| Crystal | Symmetry | Functional | Remark | Intrinsic resistivity at 300 K [μΩ-cm] |
|---|---|---|---|---|
| Y4Ga2N | I4/mmm, no. 139 | PBEsol | doubtful | 119.9 |